Computed values

Formula  Space group  Method  Calculated direct band gap [eV]
gallium monoxide  Immm  DSH  3.884